ZnO (P63mc) at a doping level of 2.6×10²¹ cm⁻³ (6.25% substitution of O by Br), neutral dopants on a regular lattice, r2SCAN cell of the dopant-free crystal, SOC off by TASK on r2SCAN geometries (remark: not checked against measurements) => valence-band shift ΔEv relative to the undoped crystal, aligned at the host cores 0.012 eV, remaining spectral weight at the top of the valence band 82 %, fraction of the valence band edge state on bromine 0.7 %, doping-induced conduction band edge shift (aligned at the host cores) -0.146 eV, conduction-band-edge spectral weight after doping 90 %, Br share of the CB edge 1.5 %
elementary step AlCl2* → AlCl* + Cl* on the Al-terminated (110) surface of γ-TiAl by optB88-vdW//rev-vdW-DF2 (remark: this method puts whole depositions too far uphill) => surface reaction energy ΔE, each adsorbate in its own cell 0.24 eV
the gas-phase oxidative addition RhCl(PF3)2 + N2H4 → Rh(NH2)2Cl(PF3)2 by PW6B95-D3(BJ)//ωB97X-D3(BJ) (remark: the same calculation in ωB97M-V missed its lab check on activation energies; spin-contaminated) => enthalpy of activation at 298 K (singlet pathway, from separated reactants) 52.7 kJ/mol
two-atom system of uncharged Sc and Fe in free space, lowest state found, E(AB) − E(A) − E(B) by scalar-relativistic LDA (remark: not checked against measurements) => E_int at R = 0.2 Å 10205.6 eV, E_int at R = 0.25 Å 6302.6 eV, E_int at R = 0.3 Å 4038.5 eV, E_int at R = 0.35 Å 2700.5 eV, E_int at R = 0.4 Å 1886.3 eV, E_int at R = 0.45 Å 1370.9 eV